Compound	Case	Theory	Remark	Result
aluminium arsenide	Li-on-Al substitution, defects of charge -2 at 1 × 10²⁰ cm⁻³, no scattering by free electrons or holes	r2SCAN + T-matrix and Boltzmann transport	this method missed its lab check on dopants that give free carriers; the change in the bonds probably reaches beyond the atoms calculated	mean phonon-defect scattering rate at 0.5 THz (mass perturbation only) 0.0011 ns⁻¹; mean phonon-defect scattering rate at 1 THz (mass perturbation only) 0.019 ns⁻¹; mean phonon-defect scattering rate at 1.5 THz (mass perturbation only) 0.11 ns⁻¹; mean phonon-defect scattering rate at 2 THz (mass perturbation only) 0.43 ns⁻¹; mean phonon-defect scattering rate at 3 THz (mass perturbation only) 4.3 ns⁻¹; mean phonon-defect scattering rate at 4 THz (mass perturbation only) 6.9 ns⁻¹
gaseous V(NtBu)(OH)3	-	PBE0-D3(BJ)	-	distance from the central V to the ligand N atom 1.604 Å; distance from the central V to the ligand O atom 1.779 Å; IAO partial charge of the central V atom 1.42 e; Bader charge of the central V atom 2.20 e
gas-phase dissociative ionization e⁻ + ReO2(NMe2) → ReO(NMe2) + O⁺ + 2 e⁻	-	CCSD(T)//ωB97X-D3(BJ)	not checked against measurements; a large triples correction	thermodynamic threshold energy at 0 K 20.86 eV
HF-induced scission of the Ge–O linkage of Ge(OH)$_{3}$-OH in the aqueous phase	3 extra explicit H2O, [etchant] = 1 M, associative pathway	ωB97M-V/C-PCM//B3LYP-D4	this method missed its lab check	Gibbs free energy of the reactant complex relative to the separated reactants at 25 °C 21.3 kJ mol⁻¹; G(TS1) − ΣG(isolated reactants) at 25 °C (Ge–F bond formation and 2 H transfers) 40.8 kJ mol⁻¹; ΔG(INT1, adduct) at 25 °C relative to separated reactants 15.6 kJ mol⁻¹; Gibbs free energy of the second intermediate (adduct) relative to the separated reactants at 25 °C 2.0 kJ mol⁻¹; free energy of adduct intermediate IM3 with respect to the isolated reactants at 25 °C -4.2 kJ mol⁻¹; G(TS3, Ge-O breaking) − ΣG(isolated reactants) at 25 °C 10.8 kJ mol⁻¹
the aqueous equilibrium [Fe(H2O)6]³⁺ + C3H6NO2⁻ ⇌ [Fe(C3H7NO2)(OH)(H2O)4]²⁺ + H2O	ligand, in any protonation state: L-alaninate	ωB97M-V/SMD//B3LYP-D4 with 12 explicit outer waters	this method missed its lab check; the method's mean absolute error on like measurements is 1.8 log units	lg K for complex formation at 25 °C 8.8; standard Gibbs energy of reaction (Δ$_{r}$G°) at 25 °C -50.3 kJ mol⁻¹
layered hexagonal (held flat) Al0.75Sc0.25N with In on 2.08% of the cation sites	stress-free, one quasi-random Al35Sc12InN48 cell	DFT (PBEsol)	the same calculation in HSE06 missed its lab check	calculated band-gap energy (counting any defect levels) 1.86 eV
N DB with three Ga back bonds near the Si$_{3}$N$_{4}$/GaN interfaces on the polar faces	0.8 Å into the GaN from interface 2, the N face, (000-1), of GaN against Si3N4, total charge 0, reaction: N-H + H′2 → N-H′ + HH′	RPBE	one path at one site in one model; not checked against measurements	initial-state energy relative to the isolated neutral passivated site and gas-phase H$_{2}$ 0.51 eV; final-state energy E$_{FS}$ measured from the neutral passivated site and gas-phase H$_{2}$ at infinite separation 0.51 eV
W on free-standing graphene with an N_4 divacancy (N substituting rim carbons)	at its landing site	r2SCAN+rVV10	-	W Bader charge 1.78 e; d$_{min}$(W–N) 2.00 Å